At the r2SCAN+rVV10 level, a shorted capacitor of wurtzite GaN (0001) between N-ended VN(111) electrodes (8 cation planes thick, rock-salt VN strained to fit the film, abrupt single-domain model) (remark: not checked against measurements; an electrode reconstructed) shows a polarisation along the film normal at mid-thickness as a proportion of its bulk value of 100 %.
According to r2SCAN+rVV10, a tetragonal-phase (P4mm) PbTiO3 (001) capacitor with a SrO-ended SrRuO3(001) lower electrode and a Pd(001) upper electrode, shorted (17 cation planes with TiO2 terminal layers, cubic perovskite SrRuO3 plus fcc Pd taking the film's in-plane lattice constant, abrupt single-domain, negative polarization bound charge at the top interface) (remark: not checked against measurements; carriers spilled into the film in r2SCAN+rVV10, so barriers and fields reflect a pinned band edge, not the interface) has a polarisation along the film normal at mid-thickness as a proportion of its bulk value of 75 %.